t-LaNbO4 by r2SCAN, of the electrons alone, at long wavelengths -> index of refraction (n) 2.080, birefringence magnitude 0.049; vs lab value: LaNbO4 (fergusonite, C2/c): refractive index 2.187 (single crystal, greatest principal value)
LiLuO2 (I41/amd) by r2SCAN, of the electrons alone, at long wavelengths -> index of refraction (n) 1.910, birefringence magnitude 0.016
monoclinic BaBiO3 (C2/m) by r2SCAN, of the electrons alone, at long wavelengths -> index of refraction (n) 2.903, birefringence magnitude 0.123
IrSiP (Pmn21) by r2SCAN, of the electrons alone, at long wavelengths -> index of refraction (n) 4.160, birefringence magnitude 0.451